[r2SCAN+SOC] V3Mg4LiO12 (I-42d, no. 122): valence-band spin splitting = 0.00 meV, conduction band spin-splitting energy = 0.00 meV
[r2SCAN+rVV10] La6SbAs2Te3 (C2/m, no. 12) (remark: metallic, and in good metals electrons carry most of the heat): Pugh ratio (K/G) = 1.82, longitudinal elastic wave velocity (v_l) = 4.15 km s⁻¹, S-wave velocity V_S = 2.34 km s⁻¹, average sound velocity = 2.60 km s⁻¹, Debye temperature = 243 K, κ_min = 0.48 W m-1 K-1
[r2SCAN+U] V4O9 (Pnma, no. 62): interband ε_2 at 0.5 eV = 1.3, interband ε_2 at 0.75 eV = 0.68, interband ε_2 at 1 eV = 2.4, interband ε_2 at 1.25 eV = 3.5, interband ε_2 at 1.5 eV = 2.2, interband ε_2 at 2 eV = 1.6
[r²SCAN] Zn3CuNi4 (R-3m, no. 166): unscreened Drude plasma frequency ħω_p = 5.28 eV, lowest volume plasmon energy E_p = 14.15 eV, −Re(ε)/Im(ε) at a wavelength of 633 nm = 0.58, absorptance averaged over the solar spectrum in the opaque limit = 37 %, daylight transmittance of a 10 nm film = 33 %, energy width ΔE of the hyperbolic window = 0.00 eV
[HSE] GeIrSe (P2_1, no. 4): calculated E_g = 1.36 eV
[r²SCAN] InPt2Sc2 (Immm, no. 71) (remark: metallic, and in good metals electrons carry most of the heat): Pugh ratio (K/G) = 3.15, longitudinal elastic wave velocity (v_l) = 4.23 km s⁻¹, S-wave velocity V_S = 2.00 km s⁻¹, average sound velocity = 2.25 km s⁻¹, Debye temperature = 250 K, κ_min = 0.64 W m-1 K-1
[r2SCAN+rVV10] La5BaTe6 (C2/m, no. 12): elastic stiffness C11 = 88.1 GPa, elastic stiffness C12 = 29.3 GPa, elastic stiffness C13 = 47.5 GPa, elastic stiffness C22 = 89.5 GPa, elastic stiffness C23 = 47.2 GPa, elastic stiffness C33 = 70.8 GPa
[r²SCAN] SnAl4Ru5 (P4/mmm, no. 123) (remark: metallic, and in good metals electrons carry most of the heat): Pugh ratio (K/G) = 1.91, longitudinal elastic wave velocity (v_l) = 6.51 km s⁻¹, S-wave velocity V_S = 3.61 km s⁻¹, average sound velocity = 4.02 km s⁻¹, Debye temperature = 499 K, κ_min = 1.3 W m-1 K-1